First-principles data

Within B3LYP-D4/C-PCM, the first TS of the aqueous InF2(H2O)-NHIn(OH)2(H2O) + HCl reaction (In-N bond breaking, cluster model of InN) (3 further explicit waters, etchant at 1 mol/L, its parts already together, a path on which the metal first binds the new group; at this point: In-Cl forms) is found to have a length of the In–N bond to the leaving group of 2.171 Å, an absolute value of the imaginary frequency of 43 1/cm, an internuclear distance of the nascent In–Cl bond of 2.905 Å and a ∠(forming bond, bond to LG) of 83 degrees.
Within B3LYP-D4/C-PCM, transition state 2 of the aqueous-phase InCl2(H2O)-NHIn(OH)2(H2O) + H3PO4 reaction (In–N scission, cluster model of InN) (3 further explicit waters, etchant at 1 mol/L, a path on which the metal first binds the new group; at this point: In-O forms) is found to have a length of the In–N bond to the leaving group of 2.205 Å, an absolute value of the imaginary frequency of 58 1/cm, an internuclear distance of the nascent In–O bond of 2.892 Å and a ∠(forming bond, bond to LG) of 91 degrees.